First-principles data

- MgLaNO [Pmc21]: HSE06 (remark: without LO-TO splitting) highest Γ-point phonon frequency 529 1/cm
- VMoSi2 [Pmm2]: PBEsol formation energy -0.35 eV atom⁻¹
- HfTe4Ti [P2/m, No. 10]: optB88-vdW lowest optical phonon frequency at Γ (imaginary shown as negative) 72.13 1/cm
- BiLaO6Sc2 [R3, No. 146], same cell size and shape as LaBiAl2O6: PBEsol calculated direct band gap 2.552 eV